First-principles data

Q: What does PBEsol give for the band of the bend of CH bonded to two C and Ru (mixed with the C-C stretch of CH bonded to two C and Ru; the 4th highest in wavenumber of 6 such; 2 modes per cell) at the reacting site after the step Si-H* + RuCp2 → Si-Ru(C5H5)* + CpH on H-terminated Si(100)-(2×1) (one H per dimer atom) (computational cell 1.2 nm² in area) (remark: not checked against measurements; the product may have lower forms)?
A: The IR band intensity per simulation cell (electric field along the surface normal) is 2.1 km/mol.

Task: estimate the r²SCAN result for the sulfur-lithium pair (S_O–Li_Ga) in β-Ga2O3 (#12) (global-minimum configuration found for each charge state) (remark: not checked against measurements).
Answer: Ω_rel for q = -2 with EF at the valence-band maximum 11.1 Å³, charge-state -2 relaxation volume, Fermi level pinned to the conduction band edge -3.3 Å³, formation energy shift per percent of tensile biaxial (001) strain, q = -2, at EF = EV -128 meV/% and strain derivative of the defect formation energy under uniaxial tension along [100], charge state -2, Fermi level at the VBM -9 meV/%

Q: What does rev-vdW-DF2 give for SiH3Cl on the Co/Si-terminated CoSi(100) surface at an initial Si adatom coverage of 13.7 nm⁻² (slab area 1.17 × 10⁻¹⁴ cm² per cell) (remark: this method missed its lab check on clean surfaces)?
A: The adsorption energy ΔE_ads (exothermic negative) is -0.36 eV.

Task: estimate the rev-vdW-DF2 result for the reaction HF* → F* + H* on Si-terminated IrSi(011) (axes b < a < c) precovered with 10.2 F per nm² (slab area 1.57 × 10⁻¹⁴ cm² per cell) (remark: this method missed its lab check on clean surfaces' barriers; the surface itself rearranges; the layer rearranges into a lower form than its reference; an adsorbed state may be short-lived; the layer has a lower arrangement that the search missed; counts from the reactant's rearranged layer; the search may have missed a lower arrangement of the layer; may include a further rebuilding of the surface).
Answer: activation energy from the adsorbed reactant 0.79 eV

Task: estimate the HSE06 result for a regular near-interface Si–Si bond in SiO2/Si(001) model 2 (1.9 Å into the Si from interface 1, total charge +1, reaction: Si-H-Si → Si-Si + H on a nearby anion) (remark: one path at one site in one model; the products have a lower arrangement; not checked against measurements).
Answer: back-reaction barrier, Eb,rev 0.68 eV and reaction energy, ΔE 0.77 eV

Task: estimate the PBEsol on HSE06 geometries result for palladium incorporated on the zirconium sublattice (Pd_Zr) in monoclinic O2Zr (charge -1, spin 1/2, about C1 symmetry, nucleus: O with 1 Pd at 1.97 Å and 2 Zr at 2.03 to 2.13 Å, 1.97 Å from the atom with the most spin).
Answer: Fermi contact hyperfine coupling a_iso of ¹⁷O -11.4 MHz, ¹⁷O anisotropic hfi parameter (A∥ − a)/2 -3.88 MHz, quadrupolar coupling constant χ of oxygen-17 -5.63 MHz and spin density integrated over the atom's Voronoi cell 0.022 electrons

Task: estimate the HSE06 on r2SCAN+rVV10 geometries result for tetragonal (P42/nmc) Hf0.5Zr0.5O2 with Sr on 3.12% of the cation sites and Ta on 6.25% of the cation sites (stress-free, one quasi-random Zr15Hf14Ta2SrO64 cell) (remark: not checked against measurements; the tetragonal cell is distorted, and is tetragonal only on average).
Answer: theoretical electronic band gap (counting any defect levels) 5.31 eV

Task: estimate the r2SCAN molecular dynamics result for the recoil ejection of Br from the surface of initially adsorbate-free Cu(110) slab with Br added at an areal density of 2.8 nm⁻² (individual trajectory of bromine recoiling perpendicularly outward from the very top of the slab, initial kinetic energy 3.941 eV, 2 Br–Cu bonds to the surface, 0 K, 0.72 nm² cell).
Answer: peak pull-back force F_max(Br) 1.96 eV/Å, vertical distance risen by Br at the point of strongest force 0.69 Å, trajectory angle to the surface normal upon detachment of the bromine 3 degrees, lateral kinetic energy of the Br atom as it clears the surface 0.00 eV, kinetic energy of the substrate when Br clears the surface 0.17 eV and maximum slab-atom displacement d_max as the Br clears the surface 0.22 Å

Q: What does r2SCAN-D4/SMD//B3LYP-D4 with no outer waters and a literature proton hydration energy give for the aqueous equilibrium [Fe(C2H3N3)2(H2O)4]³⁺ ⇌ [Fe(C2H3N3)2(OH)(H2O)3]²⁺ + H⁺ (ligand, in any protonation state: 1,2,4-triazole) (remark: the same calculation in ωB97M-V/SMD missed its lab check; the method's mean absolute error on like measurements is 4.0 log units)?
A: The pKa value at 25 °C is -7.9.

Q: What does LAK on r2SCAN geometries give for β-Ga2O3 (C2/m) with B on 1.67% of the Ga sites (6.3×10²⁰ cm⁻³) (periodic array of neutral dopants, site beside 4 O, at the undoped r2SCAN lattice, site symmetry m, no spin-orbit coupling) (remark: not checked against measurements; another form is close in energy, and other methods may prefer it)?
A: The conduction band velocity normalized to the undoped band's at the level one electron per dopant would reach (corrected for the dopant array's band folding) is 0.99, the unfolded conduction-band spectral weight at the Fermi level expected for one electron per dopant is 98 %, the boron admixture in the conduction band at the level reached if each dopant gave one electron is 0.2 % and the percentage contribution of the replaced atom to the undoped conduction band, at the level it would fill to if each dopant gave one electron is 0.8 %.

Task: estimate the r²SCAN result for the hydrogen-hafnium pair (H_i–Hf_Al) in theta-Al2O3 (global-minimum configuration found for each charge state) (remark: not checked against measurements).
Answer: (1-/0) acceptor level above the valence band 5.27 eV, pressure coefficient of ε(0/-1) − EV 11 meV/GPa and pressure derivative of the (0/-1) level depth below the conduction-band minimum 34 meV/GPa

Task: estimate the DD-PBE0 on HSE06 geometries result for Cu on Ga's site in zinc-blende GaP (F-43m) (charge -1, spin 1/2, about C1 symmetry, nucleus: Ga with 4 P at 2.36 to 2.38 Å, 3.75 Å from the atom with the most spin, mean of 2 alike) (remark: the isotropic part lacks core polarization).
Answer: ⁶⁹Ga isotropic hyperfine coupling 23.0 MHz and dipolar hyperfine coupling T(⁶⁹Ga) (A∥ = A_iso + 2T) 6.18 MHz

Task: estimate the result of a collision-limit estimate on PBE0-D3(BJ) for the gas-phase reaction Hf(NMe2)(OMe)3 → Hf(OMe)3 + NMe2 (remark: not checked against measurements).
Answer: log10(k∞,max/s⁻¹) at 200 °C -19.9, log10(k∞,max/s⁻¹) at 300 °C -13.1 and log10(k∞,max/s⁻¹) at 400 °C -8.2

Q: What does optB88-vdW//rev-vdW-DF2 give for CCF2_ads on rhodium (100) (remark: the same calculation in rev-vdW-DF2 missed its lab check)?
A: The formation energy relative to CH4(g), HF(g) and H2(g) is 2.92 eV.

Q: What does r2SCAN+rVV10 give for the band of the symmetric C-H stretch of CH3 bonded to C (one mode per cell) at the reacting site after the step N-Hf(NH2)(NEtMe)2* + NH3 → N-Hf(NH2)2(NEtMe)* + HNEtMe (earlier: Hf(NEtMe)4 binds at N-H and loses NEtMe as HNEtMe, then NH3 replaces the grafted group's NEtMe with NH2, releasing HNEtMe) on β-Si3N4(0001) with 6.0 NH2 and 6.0 NH per nm² (1.5 nm² cell) (remark: such values missed their lab check in r2SCAN+rVV10; the product may have lower forms)?
A: The vibrational frequency in the harmonic approximation is 3012 cm⁻¹, the anharmonic vibrational frequency in the Morse approximation is 2885 cm⁻¹ and the harmonic vibrational frequency upon H-to-D isotopic substitution is 2165 cm⁻¹.

Q: What does LAK on r2SCAN geometries give for a Zn atom (bonded to 4 O; 3.56 Å from the defect) at interstitial H (charge -1; as H on metal; nearest metals Ga at 1.7 Å, Zn at 1.7 Å, Zn at 2.7 Å, Ga at 3.3 Å and Ga at 3.3 Å) in am-InGaZnO4 (remark: such values missed their lab check; a learned potential made the glass; usually not the lowest form at this charge; includes a lasting rearrangement of the glass)?
A: The C_Q(⁶⁷Zn) is -24.0 MHz.